Computed values

When a (1 1 0) slab of GaTh2 (I4/mcm, No. 140) (terminated by Th over 2 Ga) is calculated with DFT-r2SCAN, the work function is 2.94 eV.
We ran r²SCAN+rVV10 with HSE06 band edges on Li at an interstitial site in O5PdSe2 (C2/c, No. 15) (in equilibrium with the competing phases the host would decompose into) (remark: further charges may be stable) and found that its energy of formation for net charge +1 with the electron chemical potential at the VBM is 0.11 eV and its energy of formation for net charge 0 with the electron chemical potential at the VBM is 2.04 eV.